Calculated properties

[PBEsol] Cu3Au-type Cu3Pt: bulk modulus = 203 GPa
[PBEsol] Hf2MoC3 (P-3m1): bulk modulus = 285 GPa
[PET-OMAD-S (machine-learned potential)] Pt2Zn5Au (I4/mmm): bulk modulus = 134 GPa
[HSE06] Sc4As3Se (Cmmm): bulk modulus = 93 GPa